DFT results

r2SCAN gives Cd2Al3GaTe8 in C2 (in the unit cell of Mg2Al3GaTe8) an avg. NN distance rNN of 2.663 Å and an average distance from the Cd site to its 4 nearest neighbors of 2.841 Å.

PBEsol gives MnFeCo3Ni3 in P4mm (+3.6% biaxial strain in the (001) plane, other dimensions held) an avg. NN distance rNN of 2.484 Å, a minimum first-shell coordination distance d_min of Mn of 2.514 Å and a longest Mn–neighbour distance in the first coordination sphere of 2.553 Å.